DFT (r2SCAN) gives the (010) face of titanium molybdenum nitride TiMo3N2 (Imm2, orthorhombic) (8.4 Å thin film) a surface energy of 2.00 J/m2.
DFT (PBEsol) gives In2BAlN4(100) surface (I-4, tetragonal) (4.6 Å thin film) a surface energy of 1.70 J/m2.
CHGNet 0.3.0 (machine-learned potential) predicts that the (111) surface of L12 Fe3Ni (Pm-3m) (4.1 Å film) has a surface energy of 1.19 J/m2.
DFT (r2SCAN) predicts that PbFCl-type SrFBr(100) surface (8.3 Å thin film) has a surface energy of 0.51 J/m2.
PET-OMat-S (machine-learned potential) predicts that the (11-20) surface of Zn2STe (P3m1) (6.1 Å film) has a surface energy of 0.18 J/m2.
PBEsol+U predicts that the (100) face of sodium copper oxide NaCuO2 (C2/m, monoclinic) (11.5 Å thin film) (remark: doubtful: it includes the strain energy of another functional's geometry) has a surface energy of 0.28 J/m2.
DFT (PBE) predicts that the (11-20) face of titanium tin selenide TiSnSe (P3m1, trigonal) (5.0 Å thin film) (remark: doubtful: it includes the strain energy of another functional's geometry) has a surface energy of 0.62 J/m2.
DFT (PBE) gives the (111) surface of HfRh3 (Pm-3m) (9.1 Å film) a surface energy of 2.08 J/m2.
DFT (PBEsol) gives the (100) face of MnFeNi2 intermetallic (I-4m2, tetragonal) (7.1 Å thin film) (remark: doubtful: it includes the strain energy of another functional's geometry) a surface energy of 2.46 J/m2.
DFT (r2SCAN) gives the (001) surface of CoPd (C2/m) (13.1 Å film) (remark: doubtful: it includes the strain energy of another functional's geometry) a surface energy of 1.71 J/m2.
In experiments on Ag (Fm-3m), the mean surface energy is 1.14 J/m² (crystal-vapour). SCC-DFTB (tight binding) predicts that Ag(0001) surface (R-3m, rhombohedral) (14.6 Å thin film) has a surface energy of 1.09 J/m2.
PET-OMat-S (machine-learned potential) gives ordered Ga0.2Al0.8As0.6Sb0.4(11-20) surface (R3m, rhombohedral) (6.2 Å thin film) a surface energy of 0.58 J/m2.